First-principles data

| Crystal | Space group | Functional | Remark | ΔE_mix vs. Fm3̄m BaS and Fm3̄m BaSe [meV/atom] |
|---|---|---|---|---|
| Ba₂SeS | P4/mmm | PBE+D3(BJ) | doubtful: it includes the strain energy of another functional's geometry | 13.05 |